DFT results

- rhombohedral ZnAgNiSr [R3m, No. 160]: MACE-MPA-0 (machine-learned potential) C44 14.58 GPa, isotropic Poisson ratio (VRH) 0.295, polycrystalline longitudinal sound velocity 3.530 km/s, polycrystalline shear wave velocity 1.903 km/s, θD^el 224.0 K
- MgZn4O5 [I4/m]: SevenNet-l3i5 (machine-learned potential) C44 82.17 GPa, isotropic Poisson ratio (VRH) 0.326, polycrystalline longitudinal sound velocity 6.482 km/s, polycrystalline shear wave velocity 3.294 km/s, θD^el 508.4 K